According to optB88-vdW//rev-vdW-DF2, the Langmuir–Hinshelwood step H2O* + O* → 2 OH* on the Al termination of Al3Ta(110) (remark: the same calculation in rev-vdW-DF2 missed its lab check) has an activation energy relative to the separately adsorbed reactants of 0.20 eV.